Computed values

A Ga atom (bonded to 4 O; 2.92 Å from the defect) at an O vacancy (charge +2; the missing O was bonded to 2 In and 1 Ga; nearest metals In at 2.3 Å, Ga at 2.9 Å, In at 3.0 Å, Ga at 3.7 Å and Ga at 3.8 Å) in a-InGaZnO4 was studied in DFT (r2SCAN) (remark: such values missed their lab check; a learned potential made the glass), where its C_Q(⁷¹Ga) equals 19.1 MHz and its electric field gradient asymmetry parameter equals 0.57.

Within r²SCAN+rVV10, an unsupported ultrathin film of rutile-phase GeO2 (P42/mnm) consisting of 4 cation planes parallel to (110) (2×1 in-plane cell, uptake of 1 H2O per face per 36 Å²) (remark: the same calculation in HSE06 missed its lab check; sensitive to the arrangement of H; the k-mesh can miss a band edge) is found to have an ionisation energy from the bulk band edge (mean of both faces) of 7.37 eV.

The oxygen monovacancy (V_O) in sapphire (alumina) (defect charge q = 0, orientation-averaged) was studied in HSE06 (partly with r²SCAN force constants) + T-matrix and Boltzmann transport (remark: the same calculation in r2SCAN missed its lab check; a lower structure may have been missed; this charge state may not be the stable one), where its lattice contribution to the thermal conductivity at room temperature with 1 × 10¹⁷ defects per cm³ equals 37.3 W m⁻¹ K⁻¹, its phonon heat conductivity for 1 × 10¹⁸ defects per cubic centimetre at room temperature equals 37.3 W m⁻¹ K⁻¹, its κ_ph (T = 300 K, n_def = 1 × 10¹⁹ cm⁻³) equals 36.9 W m⁻¹ K⁻¹, its k_ph (300 K, defect conc. 1e20 cm⁻³) equals 33.6 W m⁻¹ K⁻¹ and its phonon thermal conductivity at room temperature and a defect density of 1 × 10²¹ cm⁻³ equals 22.4 W m⁻¹ K⁻¹.

Within r²SCAN+rVV10, HfCp2Me2 adsorbed on bare Cu2O(111) (coverage 0.81 per nm², reacted: split into HfC11H13 (on Cu and O) and CH3 (on Cu), 1 Hf-C bond opened) (remark: not checked against measurements; the surface is metastable, as it has a lower form; other products may be lower) is found to have an energy change on reactive adsorption of the gas-phase molecule (negative if exothermic) of -2.98 eV.

The reaction O-H* + AlEt3 → O-AlEt2* + C2H6 (AlEt3 = triethylaluminium) at a full inhibitor layer of (dimethylamino)trimethylsilane (bound by SiMe3(NMe2) + H* → SiC3H9* + C2H7N; 2.8 per nm²), less one molecule per cell, on amorphous SiO2 with 4.1 OH per nm² (1.45 nm² cell) was studied in optB88-vdW//r²SCAN+rVV10 (remark: not checked against measurements; one patch of a glass that a learned potential made; the slab has a lower form), where its E_TS relative to the separated reactants equals -0.53 eV, its surface reaction barrier starting from the adsorbed state equals 0.67 eV, its inhibitor-induced shift in transition-state energy (inhibited minus uninhibited surface, each at its best site) equals 0.58 eV, its reaction energy with the products still adsorbed, referenced to the separated reactants equals -3.02 eV and its E(separated products) − E(separated reactants) equals -2.59 eV.

Within r²SCAN+rVV10//rev-vdW-DF2, Al(C2H5)* + H* → Al* + C2H6* on the Al-terminated Al3Ti(110) surface (remark: this method puts whole depositions too far uphill) is found to have a Δ_rE for separately adsorbed species of 0.02 eV.

O on N's site in a stack of amorphous SiO2 between TiN(001) electrodes with 1.7 more O per nm² (within the electrode, d = 4.2 Å from interface 2, site with 6 Ti bonds, 8.6×10¹³ cm^-2) was studied in DFT (r2SCAN) (remark: one site in one model; only its sign was checked against measurements), where its ΔΦ_B,n (> 0 when the effective work function increases) equals -0.02 eV.

polar orthorhombic (Pca21) Hf0.5Zr0.5O2 with Y on 3.12% of the cation sites, Sc on 3.12% of the cation sites and compensating vacancies on 1.56% of the O sites (stress-free, one quasi-random Hf15Zr15YScO63 cell, uniform polarization reversal through the tetragonal structure) was studied in DFT (PBEsol) (remark: the same calculation in r2SCAN+rVV10 missed its lab check; real films switch at far lower fields), where its intrinsic E_c from the steepest slope of the path (forward) equals 11.1 MV/cm and its intrinsic coercive field from the maximum slope of the switching path, backward equals 10.1 MV/cm.

Within LAK on r²SCAN geometries, an O atom (bonded to 4 In; 3.10 Å from the defect) at interstitial H (charge -1; as a hydroxyl; nearest metals In at 2.6 Å, In at 2.7 Å, In at 3.0 Å, In at 3.1 Å and In at 3.2 Å) in amorphous In2O3 (remark: such values missed their lab check; a learned potential made the glass; it may ionize in a larger cell; metals trap two of the electrons, and in HSE06 such forms are almost never as stable as charge +1; includes a lasting rearrangement of the glass) is found to have a C_Q(¹⁷O) of 2.09 MHz.

An ordered monolayer of the thiol C6HF5S (R-SH → RS* + ½ H2, R = pentafluorophenyl) on bare Cu(111) (2.6 molecules per nm², 1 per cell) was studied in BEEF-vdW on rev-vdW-DF2 geometries (remark: not checked against measurements; without the metal adatoms that real thiolates bind), where its SAM formation energy per molecule vs the unfunctionalized surface and gas-phase precursor (negative if exothermic) equals -0.96 eV.

gaseous SnMe3(OH) (name: hydroxotrimethyltin) was studied in ωB97M-V//ωB97X-D3(BJ) (remark: not checked against measurements), where its IE_v equals 9.67 eV and its adiabatic ionization potential equals 8.85 eV.

Within r²SCAN with HSE06 band edges, Si on Ga's site in wurtzite GaN (P63mc) (in the growth that favours it most, with chemical potentials relative to the elements of -1.24 eV for Si and 0 eV for Ga) (remark: not checked against measurements) is found to have a ΔE_f(q = +1) with the Fermi energy at the VBM of -2.11 eV and a formation energy with the Fermi level at midgap of -0.50 eV.

the rubidium–rhenium neutral-atom pair in isolation (lowest state found, referenced to the free atoms) was studied in scalar-relativistic MP2 (remark: not checked against measurements; lacks spin-orbit coupling, which matters here), where its interaction potential at an internuclear distance of 1.8 Å equals 7.943 eV, its interaction potential at an internuclear distance of 2.2 Å equals 2.387 eV and its interaction potential at an internuclear distance of 2.4 Å equals 1.483 eV.

a slab model of the antipolar orthorhombic Pbca HfO2 (211) surface (free-standing, 5 cation layers) (H2O adsorbed on both surfaces at 8 per 89 Å² each, indexed to lattice parameters 10.0, 5.2 and 5.0 Å) was studied in r²SCAN on r²SCAN+rVV10 geometries (remark: not checked against measurements), where its relative energy (references: bulk monoclinic P21/c and free H2O, 0 K) equals -37.4 meV per cation and its E(parent bulk) − E(monoclinic P21/c bulk) equals 44.1 meV per cation.

gaseous PtCl2(CO) (name: carbonyldichloroplatinum) was studied in CCSD(T)//ωB97X-D3(BJ) (remark: not checked against measurements), where its IE_v equals 9.99 eV, its adiabatic ionization potential equals 9.87 eV, its EA_v equals 2.49 eV, its adiabatic electron affinity EA_ad equals 3.18 eV and its VDE (anion) equals 3.71 eV.

Within r²SCAN-D4//ωB97X-D3(BJ), the gas-phase dissociative electron attachment e⁻ + MoCl2(NMe2) → MoCl2⁻ + NMe2 (remark: not checked against measurements) is found to have a thermochemical threshold E_th(0 K) of 0.95 eV.

Within r²SCAN+rVV10, the reaction Si-O + HF → Si-F + H-O of one molecule with one Si-O bond in amorphous organosilicate dielectric (SiCOH) containing one -CH3 group per silicon atom (simulated as Si22C22O33H66) (at a typical Si–O–Si linkage of 150°, breaking bond 1.62 Å, target Si bonded to 3 O and 1 C, leaving O to 2 Si) (remark: the glass is a bond-switching model) is found to have a ΔZPE of the pre-reaction complex (vs. free molecule + bare glass) of 0.07 eV, a ZPE(TS) − ZPE(free gas) − ZPE(empty glass) of 0.03 eV and a ZPE correction to the reaction energy (from the gas-phase molecule and pristine glass) of 0.10 eV.

Within r²SCAN+rVV10, wurtzite GaN with 25% Mg and 25% Sn on the cation sublattice (σ = 0, single SQS configuration, Ga24Mg12Sn12N48) (remark: not checked against measurements) is found to have a lattice constant a of 3.301 Å and a cell parameter c of 5.317 Å.

Within r²SCAN with HSE06 band edges, Ca on Zr's site in PbZrO3 (Pbam) (with the pure elements as reservoirs) (remark: not checked against measurements) is found to have a formation energy with the Fermi level at midgap of 3.17 eV and a q minimizing the formation energy E_f(q) at E_F = E_g/2 above the VBM of -2 e.

The reaction [C11H19O2]* + Ru(tmm)(CO)3 → [C11H19O2]Ru(tmm)(CO)2* + CO (Ru(tmm)(CO)3 = tricarbonyl(trimethylenemethane)ruthenium) at a full inhibitor layer of 2,2,6,6-tetramethyl-3,5-heptanedione (enol) (bound by Hthd + NH2* → C11H19O2* + NH3; 1.7 per nm²) on amorphous Si3N4 with 4.3×10¹⁴ cm⁻² NH2 and 4.3×10¹⁴ cm⁻² NH (surface cell area 1.16 nm², p = 10 Pa) was studied in transition-state theory on optB88-vdW//r²SCAN+rVV10 (remark: not checked against measurements; an unconfirmed saddle; its edge-sharing tetrahedra may be unusually reactive; one patch of a glass that a learned potential made; the slab has a lower form; with estimated vibrations), where its activation energy for reaction out of the adsorbed state from the Arrhenius equation at 250 °C equals 2.51 eV, its log10 of the forward rate constant from the adsorbed state (s⁻¹) at 250 °C equals -10.7, its log10 of the rate constant of the reverse reaction in s⁻¹ at 250 °C equals 8.4 and its log10 of the reaction probability per impingement at T = 250 °C equals -22.8.

Within RPBE on rescaled r²SCAN geometries, a freestanding 0.63-nm-thick (100)-oriented thin film of Mo (molybdenum) (Im-3m) (thickness: 4 atomic layers, top-side adsorbate: ordered Cl at 10.1 atoms/nm², temperature: 300 K, transport direction: [001]) (remark: not checked against measurements; the adsorbed atoms are so close that they probably repel and overlap) is found to have a ballistic conductance per unit width for a Fermi level shift of -0.2 eV of 8.01 G₀/nm, a ballistic conductance per unit width for a Fermi level shift of -0.1 eV of 6.29 G₀/nm, a ballistic conductance per unit width for a Fermi level shift of +0.1 eV of 6.23 G₀/nm and a ballistic conductance per unit width for a Fermi level shift of +0.2 eV of 7.02 G₀/nm.

Within DFT (PBEsol), wurtzite GaN with 16.7% Mg and 16.7% Ti on the cation sublattice ((0001) thin film under 0% biaxial strain, one quasirandom Ga32Mg8Ti8N48 supercell) (remark: not checked against measurements) is found to have a √(C_33^D/ρ) of 7.45 km/s.

Within RPBE on r²SCAN geometries, Al on N's site in HfN (Fm-3m) (remark: not checked against measurements) is found to have a heat of solution of aluminum (references: bulk Al, N2) of 7.45 eV.

Within ωB97X-D3(BJ), gaseous ClO (name: chlorine monoxide) is found to have an energy of zero-point vibrations of 0.056 eV and a harm. freq. of 906 cm⁻¹.

Within HSE06-D3(BJ)//r²SCAN+rVV10, the etch step (*Si)SiH3 + HF(g) + H2O(g) → *SiH + H2O(g) + SiH3F(g) (HF breaking the last Si-Si back bond, with H2O as the proton's relay) on hydrogen-terminated silicon (111) with one Si-H bond per top-layer atom (simulation cell of 1.15 nm²) (remark: r2SCAN+rVV10 missed its lab check on barriers) is found to have an E_act (adsorbed reactants → TS) of 1.37 eV, a TS energy relative to isolated reactants of 0.71 eV and a reverse barrier from the adsorbed products of 1.86 eV.

Within r²SCAN with HSE06 band edges, Sn on Mg's site in MgO (Fm-3m) (remark: a further charge may be stable) is found to have a max. stable charge state q of 2 e and a lowest stable charge state of 0.00 e.

Pd_Si in ordered Ge0.25Si0.75 (P-4m2) (ordered alloy, Wyckoff 1c, site NN: 4 Si, d_avg = 2.36 Å) was studied in G0W0 from r²SCAN + r²SCAN relaxation energies (remark: less sure for a partly filled d or f shell; a charge may not be stable; not converged with the cell's size; not checked against measurements), where its transition level ε(+/2+) measured from the VBM equals -0.02 eV.

Within HSE06 on r²SCAN+rVV10 geometries, rutile TiO2 with 1 Al for Ti and 1 interstitial Li in 8 formula units (lowest arrangement found, stress-free, space group P1) (remark: not checked against measurements) is found to have a calculated bandgap energy of 3.72 eV.

the reaction CH3CH2CH2CH* → CH3CH2CH2C* + H* on Ru/Si-terminated CsCl-type RuSi(110) was studied in RPBE//rev-vdW-DF2, where its E_a from the adsorbed reactant equals 0.24 eV.

the gas-phase ligand exchange Mo((CH3)3CN)2(N(CH3)2)2 + Si2H6 → MoH((CH3)3CN)2(N(CH3)2) + CH3N(CH3)SiH2SiH3 was studied in r²SCAN-D4//ωB97X-D3(BJ) (remark: not checked against measurements), where its enthalpy of activation at 298 K (singlet pathway, from separated reactants) equals 39.9 kJ/mol.

Si on P's site in zinc-blende GaP (F-43m) (charge -1, no free-carrier scattering, 1e20 defects/cm³) was studied in r²SCAN + T-matrix and Boltzmann transport (remark: this method missed its lab check on dopants that give free carriers; the defect's scattering is probably a little low), where its κ_L (300 K, defect IFC perturbation only) equals 89.8 W m⁻¹ K⁻¹.

One Ar atom in a-SiBCN containing 8 at.% H (Si28B24N54C8H10 cell) (guest in the most stable position of one cell, its centre 3.02 Å from the nearest atom of the empty glass, nearest guest–host pair Ar–H at 3.02 Å) was studied in rev-vdW-DF2 on r²SCAN+rVV10 geometries (remark: not checked against measurements; the glass is a bond-switching model), where its binding energy of the dissolved species in the host (free gas as zero, negative if bound) equals -0.34 eV.